DFT results

| formula | case | method | remark | result |
|---|---|---|---|---|
| hydroxylated alpha-Al$_{2}$O$_{3}$ (0001) carrying 15.3 × 10¹⁴ bridging OH/cm² | band of the O-H stretch of OH bonded to two Al (the lower in wavenumber of 2 such; one mode per cell) at the reacting site before the step O-H* + SiPh(OMe)3 → O-SiPh(OMe)2* + MeOH, 1.4 nm² surface cell | rev-vdW-DF2 | - | mean length of the stretching bonds 0.972 Å |
| β-Si3N4(0001) with 6.0 NH2 and 6.0 NH per nm² | band of the symmetric N-H stretch of weakly hydrogen-bonded NH2 bonded to Si (one mode per cell) at the reacting site after the step N-H* + N-Hf(NH2)3* → (N)2Hf(NH2)2* + NH3 (earlier: HfCl4 binds at N-H and loses Cl as HCl, then NH3 replaces the grafted group's Cl with NH2, releasing HCl (three times)), 1.5 nm² cell | r²SCAN+rVV10 | the product may have lower forms | mean length of the stretching bonds 1.010 Å; Cartesian force constant between the bond's two atoms (along the bond) 42.3 eV/Å²; hydrogen-bond length from H to N 2.33 Å |
| SiO$_{2}$(101) (α-cristobalite, 4.9 single silanols/nm²) | band of the Si-O stretch of OH bonded to Hf and Si (one mode per cell) at the reacting site after the step Hf-O-H* + SiCl4 → Hf-O-SiCl3* + HCl (earlier: HfCl4 binds at O-H and loses Cl as HCl, then H2O replaces the grafted group's Cl with OH, releasing HCl (three times)), 1.6 nm² surface cell | rev-vdW-DF2 | the product may have lower forms | mean length of the stretching bonds 1.686 Å |
| W(110) covered by half a monolayer of O in 3-fold hollow sites with (2×1) periodicity | band of the symmetric Si-C stretch of CH3 bonded to Si (one mode per cell) at the reacting site after the step SiMe3(NMe2) → SiMe3* + NMe2*, 1.1 nm² surface cell | rev-vdW-DF2 | the product may have lower forms | mean length of the stretching bonds 1.870 Å |
| Ru(0001) with no preadsorbed species | band of the symmetric C-H stretch of CH2 bonded to C and three Ru (one mode per cell) at the reacting site before the step ZnEt* → Zn* + Et* (earlier: ZnEt2 dissociates at its bond to Et), 1.0 nm² surface cell | PBEsol | - | mean length of the stretching bonds 1.186 Å |
| hydroxylated m-HfO$_{2}$(001) with 7.6 bridging OH/nm² | band of the O-H stretch of OH bonded to two Hf (3 modes per cell) at the reacting site before the step O-H* + MoO2Cl2 → O-MoO2Cl* + HCl, 1.1 nm² surface cell | PBEsol | - | mean length of the stretching bonds 0.971 Å |
| Si(001)-2×1 with all other surface sites capped by H | band of the Si-Cl stretch of Cl bonded to Si (one mode per cell) at the reacting site before the step Cl* + H* → HCl(g) (with both atoms from the first of two neighbouring top atoms that aren't dimerised (SiH-Cl and SiH-H); each site atom also has an outer H), 2.4 nm² surface cell | rev-vdW-DF2 | - | mean length of the stretching bonds 2.090 Å |
| bare Mo(110) | band of the antisymmetric Mo-O stretch of O bonded to three Mo (the lower in wavenumber of 2 such; one mode per cell) at the reacting site after the step OH* → O* + H* (earlier: OH is adsorbed alone), 1.1 nm² cell | PBEsol | the product may have lower forms | mean length of the stretching bonds 2.045 Å |
| AlN(10$\bar{1}$0) with all Al on-top sites singly occupied by NH$_{2}$ and all N on-top sites by H | band of the free N-H stretch of hydrogen-bonded NH2 bonded to Al (one mode per cell) at the reacting site before the step N-H* + N-Hf(NH2)3* → (N)2Hf(NH2)2* + NH3 (earlier: HfCl4 binds at N-H and loses Cl as HCl, then NH3 replaces the grafted group's Cl with NH2, releasing HCl (three times)), 0.9 nm² surface cell | rev-vdW-DF2 | - | mean length of the stretching bonds 1.019 Å |
| Ge(100)-(2×1) with coadsorbed SH and H (one pair per dimer, all SH along one edge of the dimer row) | band of the Mo-O stretch of O bonded to Mo (the lower in wavenumber of 2 such; one mode per cell) at the reacting site after the step S-H* + MoO2Cl2 → S-MoO2Cl* + HCl, 1.3 nm² surface cell | PBEsol | the product may have lower forms | mean length of the stretching bonds 1.715 Å |
| Ir(111) with no preadsorbed species | band of the symmetric Mo-F stretch of F bonded to Ir and Mo (mixed with the skeletal bend at Mo bonded to five F and Ir; the higher in wavenumber of 2 such; one mode per cell) at the reacting site after the step MoF6 → MoF5* + F*, 1.0 nm² surface cell | r²SCAN+rVV10 | the product may have lower forms | mean length of the stretching bonds 2.140 Å; Cartesian force constant between the bond's two atoms (along the bond) 1.9 eV/Å²; share of the named motion in the band 37 % |
| clean Si$_{0.25}$Ge$_{0.75}$(001) with the 2×1 reconstruction | band of the Si-H stretch of SiH2 bonded to C and Si (2 modes per cell) at the reacting site after the step SiH3CH3(g) → SiH2CH3* + H* (at the two atoms of one dimer (bare Si and bare Si)), 2.5 nm² surface cell | rev-vdW-DF2 | the product may have lower forms | mean length of the stretching bonds 1.501 Å |